Simulation summary

The reaction H(g) + Cl* → HCl(g) (abstraction by a radical) at a surface Si atom on Cl-covered Si0.5Ge0.5(001)-2×1, strained to the lattice of Si (−2.0%) (2.36 nm² cell) was studied in transition-state theory on HSE06-D3(BJ)//r²SCAN+rVV10 with a CCSD(T) cluster correction (remark: r2SCAN+rVV10 missed its lab check on barriers; one random arrangement of the alloy), where its log10 of the rate in s⁻¹ per unoccupied site for gas-phase reactant at 1 Torr crossing the barrier at 400 °C equals 2.1, its log10 of the rate in s⁻¹ per unoccupied site for gas-phase reactant at 1 Torr crossing the barrier at 600 °C equals 3.1, its log10 of the rate in s⁻¹ per unoccupied site for gas-phase reactant at 1 Torr crossing the barrier at 800 °C equals 3.6 and its log10 of the rate in s⁻¹ per unoccupied site for gas-phase reactant at 1 Torr crossing the barrier at 1000 °C equals 4.0.
The reaction O-Hf(C5H5)(NMe2)2* + H → O-Hf(C5H5)(NMe2)(NMeCH2)* + H2 (hydrogen abstraction by a radical; following O-H* + HfCp(NMe2)3 → O-Hf(C5H5)(NMe2)2* + HNMe2; the grafted Hf is bonded to one O of the surface) on OH-terminated α-cristobalite SiO₂(101), 4.9 single SiOH/nm² (1.63 nm² cell) was studied in transition-state theory on ωB97M-V//r²SCAN+rVV10 (remark: not checked against measurements), where its log10 of the rate in s⁻¹ per unoccupied site for gas-phase reactant at 1 Torr crossing the barrier at 100 °C equals 3.0, its log10 of the rate in s⁻¹ per unoccupied site for gas-phase reactant at 1 Torr crossing the barrier at 200 °C equals 3.5, its log10 of the rate in s⁻¹ per unoccupied site for gas-phase reactant at 1 Torr crossing the barrier at 300 °C equals 3.9 and its log10 of the rate in s⁻¹ per unoccupied site for gas-phase reactant at 1 Torr crossing the barrier at 400 °C equals 4.1.
Within transition-state theory on r²SCAN+rVV10, the etch step (*Si)2(*SiH)Si(OH) + H2O(g) → (*Si)(*SiH)Si(OH)2 + *SiH (H2O breaking the Si-Si back bond) on Si(100)-(2×1), with one OH and one H on each dimer, and every OH on the same side of the row (1.18 nm² cell) (remark: this method missed its lab check on barriers) is found to have a base-10 logarithm of the forward rate per unoccupied site in s⁻¹, from the gas at 1 Torr, 250 °C of -6.8, a base-10 logarithm of the forward rate per unoccupied site in s⁻¹, from the gas at 1 Torr, 600 °C of -3.2, a log10 of the rate constant (s⁻¹) from the adsorbed state at 25 °C of -13.3, a log10 of the rate constant (s⁻¹) from the adsorbed state at 250 °C of -2.3 and a log10 of the rate constant (s⁻¹) from the adsorbed state at 600 °C of 3.5.
The reaction GaCl3(g) + H* → GaCl2* + HCl(g) (exchange with a surface group; the two bonds swap partners) at a surface Ge atom on H-terminated Ge(001)-(2×1) (2.56 nm² cell) was studied in transition-state theory on r²SCAN+rVV10 (remark: not checked against measurements; a lower path may exist), where its log10 of the rate in s⁻¹ per unoccupied site for gas-phase reactant at 1 Torr crossing the barrier at 300 °C equals -0.7, its log10 of the rate in s⁻¹ per unoccupied site for gas-phase reactant at 1 Torr crossing the barrier at 400 °C equals -0.2, its log10 of the rate in s⁻¹ per unoccupied site for gas-phase reactant at 1 Torr crossing the barrier at 500 °C equals 0.1, its log10 of the rate constant in s⁻¹ from the adsorbed state at 300 °C equals 3.8, its log10 of the rate constant in s⁻¹ from the adsorbed state at 400 °C equals 5.2 and its log10 of the rate constant in s⁻¹ from the adsorbed state at 500 °C equals 6.3.
Within transition-state theory on RPBE//r²SCAN+rVV10, the etch step (*N)2SiF2 + HF(g) → (*N)SiF3 + *NH (HF breaking the Si-N back bond, with a neighbouring group of the surface as the proton's relay; once the site has reacted with 1 HF) on amorphous Si₃N₄ functionalized with NH₂ (4.3/nm²) and NH (4.3/nm²) (at the Si that starts bonded to F at 1.59, F at 1.61, N at 1.73 and N at 1.75 Å, whose 1.73 Å bond breaks, 1.16 nm² cell) (remark: r2SCAN+rVV10 missed its lab check on barriers; its edge-sharing tetrahedra may be unusually reactive; one patch of a glass that a learned potential made; one site of one small amorphous model; the surface is metastable, as it has a lower form) is found to have a log10 of the forward rate per vacant site (s⁻¹) from the gas at a reactant partial pressure of 1 Torr and 25 °C of -29.1, a log10 of the forward rate per vacant site (s⁻¹) from the gas at a reactant partial pressure of 1 Torr and 250 °C of -15.8, a log10 of the forward rate per vacant site (s⁻¹) from the gas at a reactant partial pressure of 1 Torr and 600 °C of -8.6, a log10 of the rate constant in s⁻¹ for reaction from the adsorbed state at 25 °C of -25.0, a log10 of the rate constant in s⁻¹ for reaction from the adsorbed state at 250 °C of -9.2 and a log10 of the rate constant in s⁻¹ for reaction from the adsorbed state at 600 °C of -0.8.